chalcopyrite AlAgSe2; PBEsol; E_form: -0.57 eV/atom
TaYSiGe (space group Pmc21, no. 26), superlattice with 1/1 periodicity; r²SCAN; E_form: -0.50 eV/atom
ordered NiS0.5Se0.5 (space group P-6m2, no. 187); MACE-MPA-0 (machine-learned potential); E_form: -0.24 eV/atom
TaS2, nanosheet; MACE-MPA-0 (machine-learned potential) (remark: doubtful: it includes the strain energy of another functional's geometry); E_form: -1.05 eV/atom
IrNiY (space group Pma2, no. 28), superlattice with 2/2 periodicity; PBE (remark: doubtful: it includes the strain energy of another functional's geometry); E_form: -0.62 eV/atom
ordered In0.5Al0.5Sb0.5P0.5 (space group Pmm2, no. 25); LDA; E_form: -0.22 eV/atom
TaSbNb2C2S2 (space group Pmm2, no. 25), superlattice with 1/1 periodicity; PBE+rVV10L (remark: doubtful: it includes the strain energy of another functional's geometry); E_form: -0.35 eV/atom
AlWTiC (space group P63mc, no. 186); PET-OMAD-S (machine-learned potential); E_form: -0.51 eV/atom
HfGeO4 (space group Cmmm, no. 65); PBE (remark: doubtful: it includes the strain energy of another functional's geometry); E_form: -2.50 eV/atom
In4Al2PNSb4 (space group P-4m2), 2 + 2 superlattice; PET-MAD-S 1.6 (machine-learned potential); E_form: -0.10 eV/atom
BaCdAsF (space group P4/nmm); PBE; E_form: -1.87 eV/atom
HfYC4 (space group Pmmm, no. 47); MS2 (remark: doubtful: it includes the strain energy of another functional's geometry); E_form: 0.30 eV/atom
SnTaBa2O6 (space group Fm-3m, no. 225), superlattice with 1/1 periodicity; r²SCAN (remark: doubtful: it includes the strain energy of another functional's geometry); E_form: -2.79 eV/atom
Cu2NiCo (space group P2/c, no. 13), superlattice with 2/2 periodicity; MACE-MPA-0 (machine-learned potential); E_form: 0.04 eV/atom
WSSe, nanosheet; MACE-MPA-0 (machine-learned potential) (remark: doubtful: it includes the strain energy of another functional's geometry); E_form: -0.69 eV/atom
PbGeSn2S2Se2 (space group P4/mmm, no. 123), superlattice with 2/2 periodicity; PET-OMat-S (machine-learned potential); E_form: -0.37 eV/atom
GaSbAl2N2As2 (space group P3m1), 2 + 2 superlattice; SCAN (remark: doubtful: it includes the strain energy of another functional's geometry); E_form: -0.11 eV/atom
tetragonal InAgSe2; PET-OMat-S+D3(BJ) (machine-learned potential); E_form: -0.36 eV/atom [measured: formation enthalpy -241.8 kJ/mol, or -0.6265 eV/atom]
Ru4CuNi (space group P-3m1), 2 + 2 superlattice; revPBE (remark: doubtful: it includes the strain energy of another functional's geometry); E_form: 0.20 eV/atom
YBiO2Cl2 (space group P21/m), 4 + 4 superlattice; LDA; E_form: -2.52 eV/atom
ordered Sn0.5Ge0.5S0.5Te0.5 (space group P4mm, no. 99); LDA (remark: doubtful: it includes the strain energy of another functional's geometry); E_form: -0.27 eV/atom
Au6ScMg (space group P-6m2, no. 187), superlattice with 1/1 periodicity; r²SCAN; E_form: -0.51 eV/atom
ordered InAl0.5Ga0.5O3 (space group R3, no. 146), superlattice with 2/2 periodicity; r²SCAN+D3(BJ) (remark: doubtful: it includes the strain energy of another functional's geometry); E_form: -2.29 eV/atom
AlGaInScO6 (space group R3, no. 146), superlattice with 1/1 periodicity; PBE; E_form: -2.42 eV/atom
Al2CO (space group R3m); optB88-vdW (remark: doubtful: it includes the strain energy of another functional's geometry); E_form: -1.35 eV/atom
NbScO4 (space group Cmmm, no. 65); MACE-MPA-0 (machine-learned potential); E_form: -3.14 eV/atom
CdLaLiAs2 (space group Pmmm, no. 47); PBEsol; E_form: -0.77 eV/atom
HfGeZr2O8 (space group P1, no. 1), superlattice with 2/2 periodicity; SevenNet-l3i5 (machine-learned potential); E_form: -2.93 eV/atom
Mo2W2S4Se3Te (space group Pm), 1 + 1 superlattice; r²SCAN+D3(BJ); E_form: -0.78 eV/atom
ordered NiPdSi0.5Ge1.5 (space group Pm, no. 6), superlattice with 2/2 periodicity; PBEsol; E_form: -0.46 eV/atom
IrCuNiMo (space group Pmmm, no. 47); LDA (remark: doubtful: it includes the strain energy of another functional's geometry); E_form: 0.09 eV/atom
ordered Nb0.5Ta0.5Si2 (space group F222, no. 22); WC (remark: doubtful: it includes the strain energy of another functional's geometry); E_form: -0.55 eV/atom